Calculated properties

formula, space group, case, functional, remark, static dielectric constant
CaMg3SnN4, Cm, -, PBEsol, doubtful, 28
BePbZnCdS4, "I-4, no. 82", -, PBEsol, -, 13
Li4HfS4, I-42m, -, PBEsol, -, 7
TaNO, C2/m, -4.5% uniaxial strain along [001], PBEsol, -, 43